First-principles data

r2SCAN+rVV10 gives an isolated slab with 5 metal-atom layers built from bulk P21/c Hf0.5Zr0.5O2 in the (111) orientation (Hf and Zr alternating plane by plane, 4 surface O swapped one-for-one for NH on each side of a cell of area 49 Å²) (remark: not checked against measurements; sensitive to the arrangement of H) a change from the bulk in the spacing between cation layers 1 and 2 (counted from the face with the higher vacuum level) of -1.3 %, a change from the bulk in the spacing between cation layers 2 and 3 (counted from the face with the higher vacuum level) of 0.0 %, a change from the bulk in the spacing between cation layers 3 and 4 (counted from the face with the higher vacuum level) of 0.0 % and a change from the bulk in the spacing between cation layers 4 and 5 (counted from the face with the higher vacuum level) of -1.3 %.

r2SCAN+rVV10 predicts that an isolated slab with 8 metal-atom layers built from bulk P21/c ZrO2 in the (110) orientation (pristine surfaces, 2D lattice optimized, areas of the initial as-cut cell) (remark: this method missed its lab check) has a change from the bulk in the spacing between cation layers 1 and 2 (counted from the surface, mean of both faces) of -17.9 %, a change from the bulk in the spacing between cation layers 2 and 3 (counted from the surface, mean of both faces) of 7.6 %, a change from the bulk in the spacing between cation layers 3 and 4 (counted from the surface, mean of both faces) of -5.5 % and a change from the bulk in the spacing between cation layers 4 and 5 (counted from the surface, mean of both faces) of 3.1 %.

r2SCAN+rVV10 predicts that an unsupported 6-cation-layer (001) slab cleaved from ferroelectric o-HfO2 (Pca21) (polarization along c, 1 Cl⁻ adsorbed on the positive surface and 1 H⁺ on the negative surface per 26 Å² cell) (remark: not checked against measurements) has a change from the bulk in the spacing between cation layers 1 and 2 (counted from the polarization's positive face) of -6.6 %, a change from the bulk in the spacing between cation layers 2 and 3 (counted from the polarization's positive face) of -1.0 %, a change from the bulk in the spacing between cation layers 3 and 4 (counted from the polarization's positive face) of -0.7 %, a change from the bulk in the spacing between cation layers 4 and 5 (counted from the polarization's positive face) of 0.4 % and a change from the bulk in the spacing between cation layers 5 and 6 (counted from the polarization's positive face) of -1.3 %.